At the PBEsol ΔSCF on r2SCAN+rVV10 geometries level, a surface Hf atom (bonded to 6 O, and to F of the adsorbate; 2.0 Å below the adsorbate-free surface's top heavy atom) beside reacted HF (split into F (on Hf) and H (on O)) on surface-hydroxylated m-HfO2(-111) (2.3 OH_t and 2.3 OH_br per nm²) (adsorbate coverage of 0.76 per nm²) (remark: its lab check passed, but had no case like this; other products may be lower; less sure for a transition metal in a compound) shows a core-level Hf 4f7/2 binding-energy shift (relative to the substrate's own line) of 0.14 eV.